[DD-PBE0 + transition-state theory with r2SCAN prefactors] oxygen vacancy (V_O) in amorphous InGaZnO4 quenched at 3 K/ps, 168-atom sample no. 1 (remark: a learned potential made the glass; not checked against measurements): log D0 (base 10, D0 in cm²/s) from the Arrhenius relation D = D0 exp(-Ea/kT), q = +2, 100 to 400 °C = -0.6
[HSE06 + transition-state theory with r2SCAN prefactors] an O vacancy in amorphous Ga-Zn oxide (Ga:Zn = 2:1), 168-atom sample no. 7 (remark: a learned potential made the glass; not checked against measurements; corrected for the glass's own relaxation): log D0 (base 10, D0 in cm²/s) from the Arrhenius relation D = D0 exp(-Ea/kT), q = +2, 100 to 400 °C = -1.3
[DD-PBE0 + transition-state theory with r2SCAN prefactors] oxygen vacancy in amorphous indium–gallium–zinc oxide (In:Ga:Zn atomic ratio 3:1:2), 168-atom sample no. 3 (remark: a learned potential made the glass; not checked against measurements; corrected for the glass's own relaxation): log D0 (base 10, D0 in cm²/s) from the Arrhenius relation D = D0 exp(-Ea/kT), q = +2, 100 to 400 °C = -1.5
[HSE06 + transition-state theory with r2SCAN prefactors] interstitial H in amorphous In-Ga-Zn oxide (In:Ga:Zn = 1:1:4), 156-atom sample no. 1 (remark: a learned potential made the glass; the activation energy is too high, to judge by measurements): log D0 (base 10, D0 in cm²/s) from the Arrhenius relation D = D0 exp(-Ea/kT), q = +1, 100 to 400 °C = -1.5
[DD-PBE0 + transition-state theory with r2SCAN prefactors] interstitial H in amorphous In-Ga oxide (In:Ga = 1:1), 180-atom sample no. 8 (remark: a learned potential made the glass; the activation energy is too high, to judge by measurements): log D0 (base 10, D0 in cm²/s) from the Arrhenius relation D = D0 exp(-Ea/kT), q = +1, 100 to 400 °C = -1.0
[HSE06 + transition-state theory with r2SCAN prefactors] an O vacancy in amorphous In-Ga-Zn oxide (In:Ga:Zn = 3:2:1), 174-atom sample no. 1 (remark: a learned potential made the glass; not checked against measurements): log D0 (base 10, D0 in cm²/s) from the Arrhenius relation D = D0 exp(-Ea/kT), q = +2, 100 to 400 °C = 0.0
[HSE06 (relaxed in HSE06) + transition-state theory with r2SCAN prefactors] interstitial H in amorphous In-Ga-Zn oxide (In:Ga:Zn = 5:1:3), 168-atom sample no. 5 (remark: a learned potential made the glass; the activation energy is too high, to judge by measurements; the highest saddle's energy is only estimated): log D0 (base 10, D0 in cm²/s) from the Arrhenius relation D = D0 exp(-Ea/kT), q = +1, 100 to 400 °C = -0.1
[HISS + transition-state theory with r2SCAN prefactors] oxygen vacancy (V_O) in amorphous gallium zinc oxide with Ga:Zn = 5:1, 174-atom sample no. 3 (remark: a learned potential made the glass; not checked against measurements; corrected for the glass's own relaxation): log D0 (base 10, D0 in cm²/s) from the Arrhenius relation D = D0 exp(-Ea/kT), q = +2, 100 to 400 °C = -0.6